First-principles data

At the Boltzmann equation in r2SCAN+U level, Fe₂B₂O₅ (space group P1̄) (remark: without scattering by spins) shows a r2SCAN+U anisotropy ratio (max/min) of the lattice thermal conductivity at 300 K of 1.46, a lattice thermal conductivity κ_l along the lowest-conductivity direction, calculated with r²SCAN+U at 300 K of 3.13 W/m·K and an average lattice thermal conductivity at 300 K from the Boltzmann transport equation with r2SCAN+U of 3.78 W/m·K.
According to r2SCAN, the (101̄4) surface of RbRuF₆ (space group R3̄m) has a surface energy per unit area of 0.2 J m-2.
According to r2SCAN, In2AlN3 (space group Cmc21) (gap: G0W0, wavelength: 589, thickness: 500) has a calculated Kane energy parameter of the lowest vertical band-to-band transition of 5.44 eV.
At the r2SCAN level, SrSnO₃ (space group R3̄) shows a heat of formation of -2.4 eV per atom.
At the r2SCAN+rVV10 level, LiSi₂P₃ (space group Cc) shows a calculated VBM–CBM gap of 1.0 eV.
According to r2SCAN+rVV10, Sr₅Si₇ (space group P2₁/m) has a volume per atom of 25 Å^3/atom.
At the r2SCAN level, the (012) surface of Ba₃RhO₅ (space group Immm) shows a surface energy per unit area of 0.8 J m-2.
At the r2SCAN level, the (101) surface of Mn₂Pd₅Cu (space group I4/mmm) shows a surface energy per unit area of 1.5 J m-2.
According to DD-RSH-CAM with spin-orbit coupling, InGa2N3 (space group Cmc21) has a calculated VBM–CBM gap of 2.4 eV.
At the PBEsol level, η-phase (Nb₃Ni₂Si) shows a D_calc of 8.27 g/cm³, an E_compound − E_competing phases of 50 meV/atom and an electronic DOS g(E_F) of 0.81 per eV per atom.
At the the Boltzmann equation for a metal (on r2SCAN's electron-phonon coupling, with PBEsol's spin-orbit correction) level, NaAc₃Se₄ (space group Cmmm) (spin-orbit: if heavy) shows a phonon contribution to the electrical resistivity at 300 K of 58.46 uOhm cm, a phonon-limited resistivity at 300 K along the most conductive direction (r2SCAN, with any spin-orbit correction) of 52.01 uOhm cm, a resistivity anisotropy ρ_max/ρ_min (r2SCAN, with any spin-orbit correction) of 1.36, a r2SCAN electron mean free path at 300 K, including any spin-orbit correction of 5.2 nm, a r2SCAN Drude scattering time τ of electrons at 300 K, including any SOC correction of 7.5 fs and an electrical resistivity of a square nanowire 8 nm wide at 300 K (r2SCAN, with any SOC correction) of 80.9 uOhm cm.
According to r2SCAN's bands fitted to HSE06's (without spin-orbit coupling), Ba₄Bi₂O (space group I4mm) (temperature: 600, bands: hse06, carriers: holes, doping: 19) has a HSE06 energy gap E_g of the underlying band structure of 1.11 eV.
According to r2SCAN, PbSb₂O₆ (space group P3̄1m) has a heat of formation of -1.5 eV per atom.
According to r2SCAN+U, BaFe(PO₄)F₂ (space group P2₁/c) has a heat of formation of -2.9 eV per atom.
At the HSE06 level, Tb₂(CN₂)₃ (space group C2/m) (remark: 4f levels left out) shows a calculated VBM–CBM gap of 3.5 eV.
At the r2SCAN+rVV10 level, Ag₂TeSe₂ (space group C2/m) shows a B_0 of 61 GPa.